Simulation summary

According to PET-MAD-S 1.6 (machine-learned potential), ZnBaOTe (space group P3m1) has a lowest ω_opt(Γ) (< 0 if imaginary) of 68.79 1/cm, a mean phonon thermal conductivity κ_ph at a temperature of 300 K of 2.999 W/m·K, a lattice thermal conductivity perpendicular to the c axis at 300 K of 3.502 W/m·K, a κ_L,c(300 K) of 1.992 W/m·K and an average lattice thermal conductivity of the isotopically pure crystal at 300 K of 3.027 W/m·K. According to rev-vdW-DF2, HfS2 (hafnium disulphide) (space group R-3m) (-1% uniaxial strain along [0001]) has a cell volume per atom of 22 Å³ per atom. At the DFT (r2SCAN) level, PbSnO3 (lead metastannate) (space group R3m) (remark: without LO-TO splitting) shows a highest phonon wavenumber at q = 0 (without LO–TO splitting) of 651 1/cm. According to optB86b-vdW, Zn5Se3Te2 (space group R3m) has a calculated min. direct gap of 0.468 eV. At the SCAN level, AuCd5 (space group P-62m) shows an average DOS within approximately ±0.2 eV of the Fermi level of 0.193 states/eV per atom. According to GFN1-xTB (tight binding), AlIn4N5 (space group I-4m2) has a cell volume per atom of 16 Å³ per atom. At the DFT (PBEsol) level, TiGe (space group P-6m2) (remark: without LO-TO splitting) shows a highest phonon wavenumber at q = 0 (without LO–TO splitting) of 346 1/cm. At the OFR2 level, TaTi2GeSi5 (space group C2) shows a cell volume per atom of 14 Å³ per atom. According to DFT (PBEsol), LiZnAsO4 (space group I-4) has a K_0 of 57 GPa. At the MACE-MPA-0 (machine-learned potential) level, CaSr3O4 (space group P-43m) shows a shear sound speed (polycrystalline) of 2.268 km/s and a Θ_D (elastic) of 273.3 K. According to OFR2, AuTi4C2S (space group P-6m2) (remark: doubtful: it includes the strain energy of another functional's geometry) has a ΔH_f of -1.1 eV/atom. According to DFT (PBEsol), AgMgTe2 (space group Amm2) has a lowest ω_opt(Γ) (< 0 if imaginary) of 56.12 1/cm, an electron-phonon coupling strength λ of 0.438 and an electron mean free path at 300 K of 5.445 nm. According to r2SCAN+D3(BJ), Zn3Sb6SeS2 (space group Cm) has a crystallographic density D_x of 5.331 g/cm³, a nearest-neighbor distance averaged over all atoms of 2.580 Å, a unit cell dimension a of 6.922 Å, a lattice parameter b of 11.99 Å, a lattice parameter c of 8.354 Å and a conventional unit-cell parameter β of 106.0 deg. According to DFT (PBEsol), Nb3TaTi2 (space group Cmmm) (on the lattice of Ti2TaMo3) (remark: without LO-TO splitting) has a highest phonon wavenumber at q = 0 (without LO–TO splitting) of 244 1/cm. According to hybrid DFT (HSE06), AlGa3AsP3 (space group Pmm2) (remark: doubtful: it includes the strain energy of another functional's geometry) has a ΔH_f of -0.5 eV/atom. At the hybrid DFT (HSE06) level, MgCdZnO3 (space group R3m) shows a crystallographic density D_x of 5.211 g/cm³, a nearest-neighbor distance averaged over all atoms of 2.000 Å, a unit cell dimension a of 3.352 Å, a lattice parameter c of 24.57 Å and an avg. NN distance at the O site (4 neighbors) of 2.055 Å. According to DFT (PBEsol), NaFeO6Cl (space group P312) has a cell volume per atom of 11 Å³ per atom. According to QSGW, AuCN (aurous cyanide) (space group R3m) has a calculated electronic band gap of 6.5 eV. According to r2SCAN+D3(BJ), coesite (silicon dioxide) has a calculated electronic band gap of 6.5 eV. Measurements on SiO2 (amorphous) find a band gap of 8.9 eV (approximate). At the rev-vdW-DF2 level, BSe (boron monoselenide) (space group Fm-3m) shows a cell volume per atom of 13 Å³ per atom. At the hybrid DFT (HSE06) level, CuBaPF (space group P4/nmm) shows a cell volume per atom of 19 Å³ per atom. According to DFT (r2SCAN), Ca4PCl5 (space group C2/m) (-1% uniaxial strain along [100]) has a unit cell dimension a of 17.32 Å, a lattice parameter b of 4.109 Å, a lattice parameter c of 7.986 Å, a crystallographic density D_x of 2.239 g/cm³, a nearest-neighbor distance averaged over all atoms of 2.776 Å and a distance from calcium to the closest atom in its first coordination shell of 2.725 Å. According to AM05, wurtzite cadmium(II) sulfide (-2% uniaxial strain along [0001]) has a lowest ω_opt(Γ) (< 0 if imaginary) of 44.52 1/cm. According to PET-MAD-S 1.6 (machine-learned potential), AlB2-type titanium diboride has a lowest ω_opt(Γ) (< 0 if imaginary) of 493.0 1/cm.